DFT results

Q: What does r2SCAN with HSE06 band edges give for interstitial Mo in MgZn3Se4 (P-43m) (an ordered alloy) (remark: a lower state may be missing; such peaks were too low in GaN)?
A: The emission peak if radiative (hole capture at charge +1) is 1.14 eV.

Q: What does r2SCAN with HSE06 band edges give for a tungsten substitutional on magnesium in MgZnO$_{2}$ (Pmc2$_{1}$) (alloy with ordered site occupancies) (remark: an unsure finite-size correction; such peaks were too low in GaN)?
A: The emission peak if radiative (electron capture at charge +3) is 0.99 eV.